Calculated properties

We ran r2SCAN on Co2Ni4Ga2C (P4/mmm) and found that its resistivity times mean free path along worst axis is 52.3 ×10⁻¹⁶ Ω m².

When Ce3CuGeS7 (P6_3) is calculated with r2SCAN shifted to the HSE06 gap, the refractive index at long wavelengths is 2.40, the electronic permittivity is 5.78, the refractive index at 589 nm is 2.50, the birefringence at long wavelengths is 0.055, the birefringence at 589 nm is 0.057 and the Abbe number is 17.

We ran r2SCAN+rVV10 on WMoTe2Se2 (P-6m2) and found that its energy above hull is 71 meV/atom, its cohesive energy is 4.52 eV/atom, its density is 8.33 g/cm³ and its formation energy with spin-orbit coupling is -0.373 eV/atom.

We ran r2SCAN on Sr2RhIrIn4 (Amm2) and found that its volume is 24.2 Å³/atom.

We ran r2SCAN on Pd4Cu5Au2 intermetallic (C2/m) and found that its unscreened plasma energy of free electrons is 5.65 eV, its least unscreened plasma energy over polarisations is 5.18 eV, its plasmonic quality −ε1/ε2 at 633 nm is 0.55, its sunlight absorbed by an opaque piece is 33 %, its daylight through a 10 nm film is 28 % and its width of hyperbolic range is 0.00 eV.

When Ru2TaGe (I4/mmm) is calculated with r2SCAN, the volume is 14.7 Å³/atom.

When Zr2AuZn intermetallic (P4/mmm) is calculated with r2SCAN, the nearest neighbours (Zr–Zn) is 2.90 Å and the nearest neighbours (Zr–Au) is 2.99 Å.

We ran r2SCAN+U on MnFe2Ti3(PO4)6 (P1) and found that its mean electron effective mass is 44.00 m_e.

We ran r2SCAN on YAu7Ga5 intermetallic (Imm2) and found that its interband ε2 (3 eV) is 10 and its interband ε2 (5 eV) is 5.6.

We ran r2SCAN + spin-orbit coupling on C16H13BrO4 (P-1) and found that its valence spin splitting is 0.00 meV, its valence spin splitting coefficient α is 0.00 eV Å, its conduction spin splitting is 0.00 meV and its conduction spin splitting coefficient α is 0.00 eV Å.

When YZr2InN (P4/mmm) is calculated with r2SCAN, the nearest neighbours (Zr–N) is 2.25 Å, the nearest neighbours (Y–N) is 2.40 Å and the nearest neighbours (Y–In) is 3.19 Å.

We ran r2SCAN+rVV10 on GeS2F12 (Pnnm) and found that its electrons per atom (filled shells, Ge 4s) is 0.5, its band centre from the valence band top (filled shells, Ge 4s) is -6.48 eV, its electrons per atom (filled shells, Ge 4p) is 0.7, its band centre from the valence band top (filled shells, Ge 4p) is -3.65 eV, its electrons per atom (filled shells, S 3p) is 1.8 and its band centre from the valence band top (filled shells, S 3p) is -6.28 eV.

We ran r2SCAN+rVV10 on C8H18O4S4 (C2/c) and found that its mean electron effective mass is 16.00 m_e.

We ran r2SCAN on CaMg3Zn4 (Pmma) and found that its resistivity times mean free path along worst axis is 13.6 ×10⁻¹⁶ Ω m².

When alluaudite-type Na2MnFe2(PO4)3 is calculated with HSE06, the sizes of the largest moments within atomic spheres (Mn) is 4.31 μB and the sizes of the largest moments within atomic spheres (Fe) is 3.78 μB.

We ran r2SCAN+rVV10 shifted to the HSE06 gap on Mn2GeSe4 (I-42m) and found that its refractive index at long wavelengths is 2.54, its electronic permittivity is 6.45, its refractive index at 589 nm is 2.78, its birefringence at long wavelengths is 0.033, its birefringence at 589 nm is 0.014 and its onset of direct absorption at 1 per μm is 2.77 eV.

We ran r2SCAN+rVV10 shifted to the HSE06 gap on Cs4RbNaBi2 intermetallic (P-6m2) and found that its refractive index at 589 nm (across c) is 3.14 and its refractive index at 589 nm (along c) is 2.40.

We ran r2SCAN+rVV10 on Ca4Bi2O (I4/mmm) and found that its field gradient Vzz (Bi) is -5.62 ×10²¹ V/m², its field gradient's asymmetry (Bi) is 0.00, its quadrupole coupling size (Bi) is 57.4 MHz, its highest NQR line (Bi) is 9.57 MHz, its field gradient Vzz (O) is 2.96 ×10²¹ V/m² and its field gradient's asymmetry (O) is 0.00.

We ran HSE06 on Cu3Mo2O8(OH)2 (P21/c) and found that its calculated least direct gap is 3.87 eV.

We ran HSE06 on SrAg2SiSe2S2 (C2) and found that its calculated band gap is 1.35 eV.

We ran r2SCAN+rVV10 on C9H9NO4 (P-1) and found that its bulk over shear modulus is 2.29, its longitudinal sound speed is 3.57 km/s, its transverse sound speed is 1.88 km/s, its mean sound speed is 2.10 km/s, its Debye temperature is 299 K and its minimum lattice thermal conductivity is 0.94 W/(m K).

We ran r2SCAN+rVV10 on Y2Ag2Te3S (Cm) and found that its elastic constant (C11) is 104 GPa, its elastic constant (C12) is 20.8 GPa, its elastic constant (C13) is 37.9 GPa, its elastic constant (C22) is 95.6 GPa, its elastic constant (C23) is 45.2 GPa and its elastic constant (C33) is 72.7 GPa.

We ran r2SCAN on Cs3AlGe2O7 (C2/c) and found that its calculated least direct gap is 4.29 eV.

We ran r2SCAN shifted to the HSE06 gap on the potassium calcium zinc oxide K2CaZn2O4 (C2/m) and found that its refractive index at 589 nm (nearly perpendicular to the ab plane) is 1.77, its refractive index at 589 nm (along b) is 1.83 and its refractive index at 589 nm (at 7° from a) is 1.84.